DFT-r2SCAN run on beta-Ga2O3 (C2/m), Be on Ga's site next to Cl on O's site, charge +2, at a 4-fold site of Ga and a 3-fold site of O, C1 symmetry, local vibrational mode: the 2nd highest of 2 (remark: the ground state's spin is unsure; may lie within the host's longitudinal optical band) finished: fraction of the mode's kinetic energy localized on the defect's Be atom = 0.51, fraction of the mode's kinetic energy on one O atom 1.62 Å from the defect Be atom = 0.10, fraction of the mode's kinetic energy on one O atom 1.58 Å from the defect Be atom = 0.09, fraction of the mode's kinetic energy on a nearby O atom = 0.06, fraction of the mode's kinetic energy on one O atom 1.57 Å from the defect Be atom = 0.05
DFT-r2SCAN run on amorphous mixed oxide of indium, gallium and zinc in the atomic proportions 1:2:1, O atom (bonded to 2 In and 2 Ga; 3.17 Å from the defect) at interstitial H (charge -1; as H on metal; nearest metals Ga at 1.7 Å, In at 2.1 Å, Zn at 3.5 Å, Ga at 3.6 Å and Ga at 3.8 Å) (remark: not checked against measurements; a learned potential made the glass; usually not the lowest form at this charge; includes a lasting rearrangement of the glass; without the cell's charged background, about 0.2 eV higher per unit of positive charge; with the core hole its sign may differ) finished: initial-state oxygen 1s core-electron binding energy minus its mean value in the film without defects = 0.33 eV, initial-state contribution to the O 1s binding energy shift, referenced to the same atom with no defect present = 0.03 eV
optB88-vdW//rev-vdW-DF2 run on adsorbed OH on Rh(111) bearing 1.3 preadsorbed 1,1,1,5,5,5-hexafluoroacetylacetonate (hfac) groups per nm², 1.57 nm² cell, hfac: hexafluoroacetylacetonate (remark: the same calculation in rev-vdW-DF2 missed its lab check on clean surfaces; the clean surface's cell may differ in width) finished: change in adsorbate binding energy from the clean surface (positive = weakened, negative = strengthened) = -0.18 eV
LAK on r2SCAN geometries run on a-InZnO (In:Zn = 1:5), O atom (bonded to 1 In and 3 Zn; 3.89 Å from the defect) at interstitial H (charge -1; as a hydroxyl; nearest metals Zn at 2.0 Å, Zn at 2.3 Å, Zn at 2.5 Å, Zn at 2.5 Å and Zn at 2.8 Å) (remark: such values missed their lab check; a learned potential made the glass; it may ionize in a larger cell; metals trap two of the electrons, and in HSE06 such forms are almost never as stable as charge +1) finished: C_Q (e²qQ/h) of ¹⁷O = -2.24 MHz
DFT-r2SCAN run on amorphous mixed oxide of indium, gallium and zinc in the atomic proportions 2:1:3, Zn atom (bonded to 4 O; to 5 O without the defect; 2.36 Å from the defect) at an O vacancy holding one H (charge -1; as H on metal; the missing O was bonded to 3 In and 1 Zn; nearest metals In at 2.0 Å, Zn at 2.4 Å, In at 2.4 Å, In at 2.5 Å and Zn at 2.9 Å) (remark: such values missed their lab check; a learned potential made the glass; metals trap two of the electrons, and in HSE06 such forms are almost never as stable as charge +1; includes a lasting rearrangement of the glass) finished: C_Q(⁶⁷Zn) = -27.8 MHz, asymmetry parameter of the nuclear quadrupole interaction = 0.21
r2SCAN on HSE06 geometries run on zinc-blende SiGe (F-43m), Sn on Ge's site next to a vacancy of Si, an ordered alloy, charge 0, spin 1, about C3v symmetry, nucleus: Ge with 4 Si at 2.39 to 2.41 Å, 4.01 Å from the atom with the most spin, mean of 6 alike (remark: the ground state is unsure; probably depends on the cell's size) finished: spin density integrated over the atom's Voronoi cell = 0.028 electrons
r2SCAN+rVV10 on rev-vdW-DF2 geometries run on adsorbate-free Al(111) surface, ordered monolayer of the alcohol C8H18O (R-OH → RO* + ½ H2, R = octyl), 3.63 molecules per nm², 1 per cell (remark: this kind of calculation missed its lab check; such changes were mostly too negative; a thicker slab binds a little more weakly) finished: WF shift vs. uncoated substrate = -1.48 eV
G0W0@ωB97X-D3(BJ)//ωB97X-D3(BJ) run on gaseous WCl, name: tungsten monochloride (remark: not checked against measurements) finished: binding energy of occupied level 1 counted down from the HOMO, degenerate levels counted once = 8.2 eV, binding energy of occupied level 2 counted down from the HOMO, degenerate levels counted once = 8.6 eV, binding energy of occupied level 3 counted down from the HOMO, degenerate levels counted once = 9.0 eV, binding energy of occupied level 4 counted down from the HOMO, degenerate levels counted once = 11.4 eV, binding energy of occupied level 5 counted down from the HOMO, degenerate levels counted once = 11.9 eV, binding energy of occupied level 6 counted down from the HOMO, degenerate levels counted once = 12.5 eV
r2SCAN+rVV10 run on adsorbate-free Si0.25Ge0.75(001)-2×1, band of the antisymmetric deformation of GeH3 bonded to Si (2 modes per cell) at the reacting site after the step GeH4(g) → GeH3* + H* (at the two atoms of one dimer (bare Si and bare Si)), 2.5 nm² cell (remark: not checked against measurements; the product may have lower forms) finished: infrared band strength per cell for out-of-plane polarisation = 1.9 km/mol
r2SCAN+rVV10 run on hydroxylated monoclinic ZrO2(001), with 7.5 bridging OH per nm², reaction O-Ti(OiPr)3* + H2O → O-Ti(OH)(OiPr)2* + iPrOH (co-reactant's ligand exchange; following O-H* + Ti(OiPr)4 → O-Ti(OiPr)3* + iPrOH; the grafted Ti is bonded to two O and one OH of the surface), 1.07 nm² cell (remark: charges from the smooth valence density) finished: transition-state Bader charge of the reacting titanium atom = 2.33 e, transition-state Bader charge of the reacting hydrogen atom = 0.67 e
DFT-r2SCAN run on P substituting for Cu at the Σ5 (210)[001] symmetric tilt grain boundary in fcc Cu, one P atom per 0.14 nm² of boundary, pulled along its normal at 0 K with the lateral lattice held, 30-site bicrystal 3.6 Å across at its narrowest with boundaries 12 Å apart, strain counted from the clean bicrystal's length, tension positive finished: normal stress σ at a strain of 0% = 2.0 GPa, normal stress σ at a strain of 3% = 6.7 GPa, normal stress σ at a strain of 6% = 10.6 GPa, normal stress σ at a strain of 9% = 13.5 GPa, normal stress σ at a strain of 9.75% = 12.3 GPa, normal stress σ at a strain of 10.5% = 12.5 GPa
r2SCAN+rVV10 run on surface-fluorinated wurtzite ZnO(10-10), θ(F) = 11.9 nm⁻², ligand transfer F* + HfCl4 → Cl* + HfFCl3, which hands Cl to a top Zn atom (originally bonded to 4 F and 1 O), 1.34 nm² cell (remark: this method missed its lab check on barriers; a higher saddle may lie on the way; the saddle may be that of another motion; the surface is metastable, as it has a lower form) finished: activation energy from the adsorbed state = 0.43 eV, transition-state energy relative to the separated reactants = -1.64 eV, activation energy of the reverse reaction, measured from the adsorbed products = 0.69 eV
r2SCAN+rVV10 run on polar orthorhombic (Pca21) ZrO2 with N on 3.12% of the anion sites and compensating vacancies on 1.56% of the O sites, (001) film at 0% biaxial strain, Zr32O61N2 cell, uniform polarization reversal with the polar and spacer layers swapping roles finished: average volume per cation in the transition-state structure = 34.06 Å3, theoretical bandgap energy (at the transition state) = 3.48 eV
optB88-vdW//rev-vdW-DF2 run on reaction Co(EtCp)2* → Co(EtCp)* + (EtCp)* on Si-terminated CoSi2(111) precovered with 8.1 H per nm², 1.49 nm² cell (remark: the same calculation in rev-vdW-DF2 missed its lab check on clean surfaces' barriers; the layer has a lower arrangement that the search missed; the saddle is mainly another motion than the bond's breaking) finished: E_a from the adsorbed reactant = 1.46 eV
DFT-r2SCAN run on w-aluminum nitride, Al antisite on the N site, net spin 2 μB at charge 0 and 1 μB at charge -1 (remark: this method missed its lab check) finished: (0/-) level relative to the valence band maximum = 3.49 eV, (0/-) level's depth below the conduction band minimum = 1.42 eV
harmonic transition-state theory on optB88-vdW//rev-vdW-DF2 run on SiI3CH3(a) → CH3(a) + SiI3(a), Ti5Si3(0001), Si/Ti termination (remark: the same calculation in rev-vdW-DF2 missed its lab check on barriers; the program warned about an electronic state; it probably has a faster way to split; only an estimate, as no saddle converged; further bonds break past the saddle) finished: log10 of the forward rate coefficient in s⁻¹ at 200 °C = 9.6, log10 of the forward rate coefficient in s⁻¹ at 300 °C = 10.4, log10 of the forward rate coefficient in s⁻¹ at 400 °C = 10.9, log10 of the backward rate constant in site⁻¹ s⁻¹ at 300 °C and unit coverages = -10.0, base-10 logarithm of the reactive sticking coefficient at 300 °C = 0.0